Calculated properties

crystal; symmetry; theory; remark; energy of mixing from RbLi2AsCl6 and RbNa2AsCl6 in the R-3 structure [meV/atom]
RbNaLiAsCl₆; R3, No. 146; LAK; doubtful: it includes the strain energy of another functional's geometry; 2.880